Within DFT (r2SCAN), Nb4CoPt3 in Pmm2 is found to have a volume of 15.9 Å³/atom. TlNiP3O9 in R3 was studied in r2SCAN+U, where its shear modulus equals 34 GPa and its Young's modulus equals 82 GPa. Zr2ZnN in P6_3/mmc was studied in the RPA on the bulk modulus (on r2SCAN's orbitals), where its bulk modulus by the RPA equals 136 GPa. The (120) facet of MoMnAs2 in Pmn2_1 was studied in DFT (r2SCAN), where its surface energy equals 1.14 J/m2. The (0001) surface of InAlO2 in R-3m was studied in r2SCAN+rVV10, where its surface energy equals 0.79 J/m2. Experiment gives Li3Bi (Fm-3m) a band gap of 0.7 eV (thermal gap). cubic Li3Bi in Fm-3m was studied in hybrid DFT (HSE06), where its calculated least direct gap equals 1.55 eV and its calculated band gap with spin-orbit coupling equals 0.20 eV. Within r2SCAN+U, olivine LiCoAsO4 is found to have a shear modulus of 48 GPa and a Young's modulus of 123 GPa. Within DFT (r2SCAN), Hf2ZnB2 in Cmmm is found to have a net moment of 0.00 μB/atom. Within r2SCAN+rVV10, AgBi5Nb4O18 in Cm is found to have a net moment of 0.00 μB/atom. Within DFT (r2SCAN), half-Heusler ZrRhBi is found to have a relative energy of the ZrBeSi-type form of 381 meV per atom. Within the RPA on formation and cohesion (on r2SCAN's orbitals), chalcopyrite MgGeP2 is found to have a formation energy by the RPA of -0.42 eV per atom and a cohesive energy by the RPA of 3.40 eV per atom. Within diffusion Monte Carlo on cohesion (with LDA's fixed nodes, against r2SCAN), MgB2C2 in Pnnm is found to have a correction by diffusion Monte Carlo to the cohesive energy of -0.13 eV per atom.